First-principles data

formula, system, method, remark, decadic logarithm of the uptake rate ratio r(W(110))/r(Si3N4) at 150 °C, decadic logarithm of the uptake rate ratio r(W(110))/r(Si3N4) at 250 °C, decadic logarithm of the uptake rate ratio r(W(110))/r(Si3N4) at 350 °C
pristine W(110) compared with an amorphous Si3N4 surface carrying 4.3 NH2 and 4.3 NH groups per nm², "initial uptake of bis(diethylamino)silane after the inhibitor aniline (100 Pa; a layer with a one-molecule gap in each cell wherever it stays), precursor gas at 10 Pa", transition-state theory on r2SCAN+rVV10 (no better than guessing on published processes), "this method missed its lab check on sticking probabilities; first steps on ideal surfaces, not a film's selectivity; one patch of a glass that a learned potential made; the slab has a lower form; this approach missed its lab check on selectivity; uptake on W(110) may be too high", 13.0, 11.9, 11.2